Cu5CoAl4 [P4/mmm] by r²SCAN (remark: doubtful: it relaxed to a cell whose proportions differ from the given one's by over 8%) → net magnetization 0.17 μB per atom
Co₅CrTi₆ [Cmmm, #65] by PBEsol → DOS within ~0.4 eV of E_F 0.934 states/eV per atom, spin polarisation near the Fermi level 12.90 %, G_VRH 64.75 GPa, Hill-averaged Young's modulus 173.8 GPa, highest spin moment of any atom 0.520 μB, Poisson's ratio from the Hill-averaged bulk and shear moduli 0.342